Calculated properties

We ran DD-r2SCAN on a complex of substitutional Cd on the Ga site and substitutional S on the N site in wurtzite gallium(III) nitride [No. 186] (in its lowest form at each charge) (remark: not checked against measurements) and found that its relaxation volume (charge +1, Fermi level at the valence band top) is 20.3 Å³, its relaxation volume (charge +1, Fermi level at the conduction band bottom) is 26.3 Å³, its slope of the formation energy with tensile biaxial strain in the (001) plane (charge +1, Fermi level at the valence band top) is -380 meV/%, its slope of the formation energy with tensile strain under uniaxial stress along [100] (charge +1, Fermi level at the valence band top, minimum over orientations) is -149 meV/% and its slope of the formation energy with tensile strain under uniaxial stress along [100] (charge +1, Fermi level at the valence band top, maximum over orientations) is -98 meV/%.